Computed values

When TaSb2PO10 (Amm2) is calculated with PBEsol, the calculated E_g^dir is 1.271 eV.